Calculated properties

low-density amorphous structure of InGaZnO₄ at 4.75 grams per cubic centimetre, In atom (with a share of the trapped electrons; neighbours O at 2.21, 2.31 and 2.37 Å; nearest metal In at 3.52 Å; 2.91 Å from the defect) at interstitial H (charge -1; as a hydroxyl; nearest metals Ga at 2.4 Å, Zn at 2.7 Å, In at 2.7 Å, In at 2.9 Å and Ga at 2.9 Å) / HSE06 on r2SCAN geometries (remark: such values missed their lab check, which had only other elements; a learned potential made the glass; it may ionize in a larger cell; metals trap two of the electrons, and in HSE06 such forms are almost never as stable as charge +1; the sign means little, as η is near 1) / quadrupole coupling C_Q of ¹¹⁵In -195 MHz / field-gradient asymmetry η 0.97